Calculated properties

| crystal | space group | case | theory | result |
|---|---|---|---|---|
| HfZrC2 | R-3m | (11-20) surface, 6.6 Å film | PET-MAD-S 1.6 (machine-learned potential) | surface energy 3.51 J m-2 |
| β-MgCl2 | - | 2D sheet, 4L | DFT (LDA) | IP 8.21 eV |